BBiMgO₄ (space group No. 62) | r2SCAN+rVV10 | net magnetic moment μ 0.00 Bohr magnetons per atom
pyrochlore Lu₂O₇Ti₂ | hybrid DFT (HSE06) | calculated direct gap E_g^dir 4.36 eV
P₂Ru₂Sr (space group No. 139) | DFT (r2SCAN) | bulk resistivity at room temperature 23.1 μΩ-cm
NbS₄Si (space group No. 12) | DFT (r2SCAN) | average volume per atom 19.8 Å^3/atom
Pt₃Re₄ (space group No. 123) | DFT (LDA) | 1/α at 30.4 nm (TDDFT) 16.9 nm | 1/α at 58.4 nm (TDDFT) 4.3 nm | TDDFT reflectance at 30.4 nm 0.81 % | TDDFT reflectance at 58.4 nm 28.1 %
Ge₂Mg₃Pt₃Sb (space group No. 119) | DFT (r2SCAN) | net magnetic moment μ 0.00 Bohr magnetons per atom
Zn2(SeO3)Cl2 (space group P21/c) | r2SCAN+D4 (remark: without LO-TO splitting) | highest Γ-point phonon frequency 831 cm-1
Cl₂Sn₂Te (space group No. 164) | r2SCAN+rVV10 | calculated E_gap 1.49 eV
ClOTl₃ (space group No. 194) | hybrid DFT (HSE06) | net magnetic moment μ 0.00 Bohr magnetons per atom
LuNbO₆Ti (space group No. 1) | hybrid DFT (HSE06) | calculated direct gap E_g^dir 4.54 eV | volumetric mass density 6.14 g/cm3
antifluorite Rb2Te (space group Fm-3m) | r2SCAN+rVV10 | ΔH_f -1.19 eV atom⁻¹
Ba₃Hg₃PtSr (space group No. 166) | r2SCAN+rVV10 | flat-surface solar absorptance 38 % | −ε′/ε″ (800 nm) 0.95
LiP₃Zn₄ (space group No. 166) | hybrid DFT (HSE06) | calculated E_gap 1.14 eV
LaAgSe2 (space group P-421m) | DFT (r2SCAN) | net magnetic moment μ 0.00 Bohr magnetons per atom
Zr2GeSb3 (space group P-4m2) | DFT (r2SCAN) | ΔH_f -0.65 eV atom⁻¹
Cl₂PbZr (space group No. 164) | r2SCAN+rVV10 | average volume per atom 24.5 Å^3/atom